Computed values

Q: What does r²SCAN give for Pd$_{5}$SiP (P4/mmm)?
A: The formation enthalpy is -0.48 eV/atom.

Task: estimate the r²SCAN+D3(BJ) result for HfZrTiSe4S2 (Cm).
Answer: formation enthalpy -1.57 eV/atom